DFT results

L10 FeNi (space group #123) was studied in PET-OMat-S (machine-learned potential), where its lowest ω_opt(Γ) (< 0 if imaginary) equals 202.9 1/cm.
RbOH (space group Cmcm) was studied in PBE (remark: doubtful), where its lowest ω_opt(Γ) (< 0 if imaginary) equals -160.1 1/cm.
Within PET-OMat-S (machine-learned potential), LiNbTeO6 (space group R3) is found to have a lowest ω_opt(Γ) (< 0 if imaginary) of 159.1 1/cm.
Within PET-OMat-S (machine-learned potential), W₂CrOsO₁₂ (space group #44) is found to have a lowest ω_opt(Γ) (< 0 if imaginary) of 34.58 1/cm.
Within r2SCAN, AgBiO₂ (space group #166) is found to have a lowest ω_opt(Γ) (< 0 if imaginary) of 13.19 1/cm, an average high-frequency dielectric constant of 5.992, a long-wavelength index of refraction (isotropic average) of 2.448 and a linear birefringence (e-ray index minus o-ray index) of -0.266.
TiTa₂C₂Si (space group #164) was studied in MACE-MPA-0 (machine-learned potential), where its lowest ω_opt(Γ) (< 0 if imaginary) equals 40.39 1/cm.
Within SevenNet-l3i5 (machine-learned potential), WMo₂ (space group #69) (under biaxial strain of -1.5% in the (001) plane) is found to have a lowest ω_opt(Γ) (< 0 if imaginary) of 84.94 1/cm.
Within PBEsol, MgZnO₂ (space group #156) is found to have a lowest ω_opt(Γ) (< 0 if imaginary) of 131.1 1/cm, an average high-frequency dielectric constant of 3.804 and a long-wavelength index of refraction (isotropic average) of 1.950.
Within revPBE, a sheet of GeCl2 is found to have a lowest ω_opt(Γ) (< 0 if imaginary) of -48.14 1/cm.
spinel Co₃S₄ (under biaxial strain of +0.75% in the (001) plane) was studied in MACE-MPA-0 (machine-learned potential), where its lowest ω_opt(Γ) (< 0 if imaginary) equals 108.6 1/cm.
Within MACE-MPA-0 (machine-learned potential), MgHgZn₂S₄ (space group #156) is found to have a lowest ω_opt(Γ) (< 0 if imaginary) of 30.70 1/cm.
Within PBE, 2H-AgGaO2 (space group P63/mmc) is found to have a lowest ω_opt(Γ) (< 0 if imaginary) of 37.19 1/cm, an average high-frequency dielectric constant of 6.191, a long-wavelength index of refraction (isotropic average) of 2.488 and a linear birefringence (e-ray index minus o-ray index) of -0.089.
CdCl2 (space group R-3m) (+2% biaxial strain in the (0001) plane) was studied in PBE+D3(BJ), where its lowest ω_opt(Γ) (< 0 if imaginary) equals 124.8 1/cm, its average high-frequency dielectric constant equals 3.455 and its long-wavelength index of refraction (isotropic average) equals 1.859. Experimentally, unstrained CdCl2 (R-3m) has a refractive index of 1.714 (at 589 nm, least principal value).
Within MACE-MPA-0 (machine-learned potential), Nb₃CN₂ (space group #164) is found to have a lowest ω_opt(Γ) (< 0 if imaginary) of -52.37 1/cm.
Within PET-OMat-S (machine-learned potential), Fe2Pt2Ni (space group I4mm) is found to have a lowest ω_opt(Γ) (< 0 if imaginary) of 77.71 1/cm.
Within PBEsol, Sc₂InAlN₄ (space group #47) (P = 15 GPa) is found to have a lowest ω_opt(Γ) (< 0 if imaginary) of 132.5 1/cm.